* SrMg2Au (Cmcm), (110) surface, 16.4 Å film: r2SCAN (remark: doubtful) density of electronic states g(E) within roughly 0.2 eV on either side of the Fermi level 0.634 states/eV per atom
* rhombohedral SnAsTe3 (R3m), two-dimensional structure, 1 ML: LDA (remark: doubtful: it includes the strain energy of another functional's geometry) formation energy -0.03 eV atom⁻¹